{"compound": "a-SiO₂ (4.1 OH/nm²)", "system": "Mo(C6H6)2 adsorbed on a full inhibitor layer of bis(dimethylamino)dimethylsilane (bound by SiMe2(NMe2)2 + H* → SiC4H12N* + C2H7N; 2.1 per nm²), less one molecule per cell,, 10 Pa gas pressure, 1.45 nm² cell", "method": "transition-state theory on HSE06-D3(BJ)//r²SCAN+rVV10", "remark": "not checked against measurements; a structure isn't fully relaxed; one patch of a glass that a learned potential made; the reference layer relaxed to a lower form; the slab has a lower form; with estimated vibrations", "log10 of the equilibrium fractional coverage by the intact molecule, ignoring reactions (250 °C)": -5.7}
{"compound": "a-Si₃N₄ with an areal density of 4.3 per nm² for NH₂ and 4.3 per nm² for NH", "system": "tricarbonyl(trimethylenemethane)ruthenium adsorbed on a full inhibitor layer of trichloro(propyl)silane (bound by Si(nPr)Cl3 + H* → SiC3H7Cl2* + HCl; 2.6 per nm²), 10 Pa gas pressure, 1.16 nm² cell", "method": "transition-state theory on rev-vdW-DF2//r²SCAN+rVV10", "remark": "not checked against measurements; one patch of a glass that a learned potential made; the slab has a lower form; with estimated vibrations", "log10 of the equilibrium fractional coverage by the intact molecule, ignoring reactions (250 °C)": -9.1}
{"compound": "bare Ru(0001) surface", "system": "(1-ethyl-1,4-cyclohexadiene)(ethylbenzene)ruthenium adsorbed on a full inhibitor layer of 3-hexyne (bound by hexyne → C6H9* + ½ H2; 3.2 per nm²), less one molecule per cell,, 10 Pa gas pressure, 1.57 nm² cell", "method": "transition-state theory on r²SCAN+rVV10", "remark": "not checked against measurements; with estimated vibrations", "log10 of the equilibrium fractional coverage by the intact molecule, ignoring reactions (250 °C)": -9.4}
{"compound": "bare W(110) surface", "system": "Mo(CO)6 adsorbed on a full inhibitor layer of 2,2,6,6-tetramethyl-3,5-heptanedione (enol) (bound by Hthd → C11H19O2* + ½ H2; 1.3 per nm²), 10 Pa gas pressure, 1.48 nm² cell", "method": "transition-state theory on rev-vdW-DF2//r²SCAN+rVV10", "remark": "not checked against measurements; it binds more strongly between the inhibitors; its electronic state is in doubt; with estimated vibrations", "log10 of the equilibrium fractional coverage by the intact molecule, ignoring reactions (250 °C)": -9.3}
{"compound": "bare TiN(100) slab", "system": "(2,4-dimethylpentadienyl)(ethylcyclopentadienyl)ruthenium adsorbed on a full inhibitor layer of bis(dimethylamino)dimethylsilane (bound by SiMe2(NMe2)2 → SiC4H12N* + C2H6N*; 1.1 per nm²), less one molecule per cell,, 10 Pa gas pressure, 1.78 nm² cell", "method": "transition-state theory on r²SCAN+rVV10", "remark": "not checked against measurements; its electronic state is in doubt; with estimated vibrations", "log10 of the equilibrium fractional coverage by the intact molecule, ignoring reactions (250 °C)": -4.2}